Simulation summary

Formula  System  Method  Remark  Permanent energy change from the Xe impact (relaxed slab with the Xe and any ejected species at rest, vs. untouched slab and free projectile) [eV]
p(2×2)-reconstructed clean Si(100) with buckled dimers  one impact of a neutral 50 eV Xe atom, incident along the normal, aimed at a point 0.1 Å from the highest Si atom, on a line that passes 0.10 Å from Si at the top and 1.82 Å from Si 1.4 Å below the top, slab at 0 K  RPBE on r2SCAN geometries  not checked against measurements; the slab is thin for this impact; not converged with the k-mesh; one trajectory, not a mean  14.73